First-principles data

crystal & case & functional & remark & segregation energy from a substitutional site in bulk RhAl (negative if bound) [eV] \\
\hline
Cl substituting for Al at the Σ3 (112)[1-10] symmetric tilt grain boundary in RhAl with the CsCl structure & replacing Al at the most compressed boundary site, coverage of one solute atom per 0.87 nm² & DFT-r2SCAN & not checked against measurements & -0.14 \\